Computed values

HfF4(100) slab, reaction Hf* + 4 F* + 3 HCOOH(g) → Hf vacancy + HfF(HCOO)3(g) + 3 HF(g) at a top Hf atom (originally bonded to 6 F), 1.52 nm^2 surface supercell
functional: ωB97M-V//r²SCAN+rVV10
remark: r2SCAN+rVV10 missed its lab check on which materials etch
overall reaction energy per atom removed: 3.98 eV